DFT results

A15 Ti$_{3}$Au, (310) face | DFT (r2SCAN) | E$_{surf}$: 2.2 J m-2